First-principles data

1. InGaZnO4 quenched into the amorphous state at 270 K ps⁻¹, O atom (bonded to 2 In and 1 Ga at 1.81 to 2.09 Å), defect-free, quenched sample 4: LAK on r2SCAN geometries (remark: such values missed their lab check; a learned potential made the glass) C_Q(¹⁷O) 4.04 MHz